| Formula | Space group | Functional | Remark | Formation energy [eV per atom] |
|---|---|---|---|---|
| Cs4AuHCl2 | P2/m, no. 10 | HSE | - | -1.1 |
| Y3SeS2F3 | R32, no. 155 | SevenNet-l3i5 (machine-learned potential) | - | -2.9 |
| SnTe2 | P-3m1, no. 164 | rVV10 | - | -0.1 |
| Cd3HgS2Se2 | R3m | rVV10 | doubtful: it includes the strain energy of another functional's geometry | -0.5 |
| V3WAl2C2 | P3m1 | optB88-vdW | doubtful: it includes the strain energy of another functional's geometry | -0.5 |
| BaSr2SnO | P4/mmm, no. 123 | HSE | - | -1.5 |
| Hf2RhZn | P4/mmm, no. 123 | DFT-LDA | doubtful: it includes the strain energy of another functional's geometry | -0.5 |
| PbZrO3 | Cm, no. 8 | DFT-LDA | doubtful: it includes the strain energy of another functional's geometry | -2.9 |
| Ti2S3Se | C2/m, no. 12 | r2SCAN+D3(BJ)-ATM | - | -1.5 |
| HfSe2Br2 | C2/m, no. 12 | DFT-LDA | doubtful: it includes the strain energy of another functional's geometry | -1.3 |
| MgPt2In | Pmm2 | HSE | - | -0.8 |
| Cd2HgSeTe2 | Imm2 | PET-OMAD-S (machine-learned potential) | - | -0.3 |